ωB97M(2) with measured sublimation enthalpies predicts that the formation of solid molybdenum from MoF5(g) and 5/4 SiH4(g) with release of 5/4 SiF4(g) and 5/2 H2(g) (remark: the same calculation in ωB97M-V missed its lab check) has a reaction enthalpy at 298 K of -7.10 eV.

ωB97M-V with measured sublimation enthalpies and rev-vdW-DF2's formation energy of the solid predicts that the reaction TaCl5(g) + 3/2 Si3H8(g) → TaSi2(s) + 5/2 SiCl2(g) + 6 H2(g) (remark: this method missed its lab check) has a reaction enthalpy at 298 K of 0.66 eV.

ωB97M-V with measured sublimation enthalpies and rev-vdW-DF2's formation energy of the solid gives the reaction CoCp(CO)2(g) + 4 SiH2I2(g) → CoSi2(s) + CpH(g) + 2 SiI4(g) + 2 CO(g) + 7/2 H2(g) (remark: this method missed its lab check) a reaction enthalpy at 298 K of -1.71 eV.

CCSD(T) with measured sublimation enthalpies predicts that the reaction Rh(acac)(cod)(g) + 1/18 (CH3)3CNH2(g) → Rh(s) + 25/18 CH3CCH(g) + CH2CO(g) + 3 C2H4(g) + 1/18 HCN(g) + CO(g) (acac: acetylacetonate, cod: 1,5-cyclooctadiene) has a reaction enthalpy at 298 K of 5.64 eV.